First-principles data

When MnNiO6Ti2 (space group #146) is calculated with GGA-PBEsol (remark: not the ground state), the density ρ is 4.992 g/cm3, the mean nearest-neighbour distance is 1.914 Å, the length of lattice vector a is 5.042 Å, the c lattice constant is 13.84 Å, the average nearest-neighbor distance around Ni (CN = 6) is 2.053 Å and the average nearest-neighbor distance around Mn (CN = 6) is 2.115 Å.
When NbP4TaV2 (space group #8) is calculated with GGA-PBEsol, the density ρ is 7.269 g/cm3, the mean nearest-neighbour distance is 2.420 Å, the length of lattice vector a is 11.37 Å, the length of lattice vector b is 3.240 Å, the c lattice constant is 6.458 Å and the angle between the a and c axes of the conventional cell is 106.3 deg.
We ran GGA-PBE on Al4As6Ga2InP (space group #8) and found that its density ρ is 4.172 g/cm3, its mean nearest-neighbour distance is 2.468 Å, its length of lattice vector a is 13.52 Å, its length of lattice vector b is 4.074 Å, its c lattice constant is 12.24 Å and its angle between the a and c axes of the conventional cell is 95.70 deg.
When AlN10Sc8Y (space group #65) is calculated with GGA-PBEsol, the density ρ is 4.523 g/cm3, the mean nearest-neighbour distance is 2.200 Å, the length of lattice vector a is 4.499 Å, the length of lattice vector b is 22.34 Å, the c lattice constant is 4.498 Å and the average nearest-neighbor distance around Y (CN = 6) is 2.271 Å.
We ran GGA-PBE on CoRhSc (space group #74) and found that its density ρ is 7.629 g/cm3, its mean nearest-neighbour distance is 2.599 Å and its average nearest-neighbor distance around Co (CN = 6) is 2.482 Å.
When YIn3Al4O12 (space group R3) is calculated with GGA-PBEsol, the density ρ is 5.660 g/cm3, the mean nearest-neighbour distance is 1.974 Å, the length of lattice vector a is 5.231 Å, the c lattice constant is 27.24 Å, the average nearest-neighbor distance around In (CN = 6) is 2.187 Å and the average nearest-neighbor distance around Y (CN = 6) is 2.248 Å.
When SSe2TeTi2 (space group #156) is calculated with PBE+D3(BJ), the density ρ is 5.346 g/cm3, the mean nearest-neighbour distance is 2.545 Å, the length of lattice vector a is 3.439 Å, the c lattice constant is 12.54 Å, the average nearest-neighbor distance around Se (CN = 3) is 2.553 Å and the average nearest-neighbor distance around S (CN = 3) is 2.427 Å.
We ran GGA-PBE on Mg3ScAg4 (space group Im-3m) and found that its density ρ is 5.949 g/cm3, its mean nearest-neighbour distance is 2.920 Å, its length of lattice vector a is 6.744 Å, its average nearest-neighbor distance around Sc (CN = 8) is 2.920 Å and its average nearest-neighbor distance around Mg (CN = 8) is 2.920 Å.
When Al3As2In3Sb4 (space group #8) is calculated with GGA-PBEsol, the density ρ is 4.976 g/cm3, the mean nearest-neighbour distance is 2.625 Å, the length of lattice vector a is 16.23 Å, the length of lattice vector b is 4.353 Å, the c lattice constant is 10.43 Å and the angle between the a and c axes of the conventional cell is 105.8 deg.
We ran GGA-PBEsol on Br8CdLi6 (space group #225) and found that its density ρ is 4.056 g/cm3, its mean nearest-neighbour distance is 2.729 Å, its length of lattice vector a is 10.91 Å and its average nearest-neighbor distance around Li (CN = 6) is 2.728 Å.
Experimentally, SrPd2 (Fd-3m) has a density of 8.474 g/cm³ (Cu2Mg type (C15)) and a = 7.826 Å (C15 Cu2Mg type). We ran r²SCAN on cubic Laves phase SrPd2 (space group Fd-3m) and found that its density ρ is 8.193 g/cm3, its mean nearest-neighbour distance is 2.942 Å, its length of lattice vector a is 7.868 Å and its average nearest-neighbor distance around Pd (CN = 6) is 2.782 Å.
We ran r²SCAN on Co6Ge3Ni2Si (space group #6) and found that its density ρ is 8.873 g/cm3, its mean nearest-neighbour distance is 2.341 Å, its length of lattice vector a is 4.959 Å, its length of lattice vector b is 3.789 Å, its c lattice constant is 7.141 Å and its angle between the a and c axes of the conventional cell is 90.76 deg.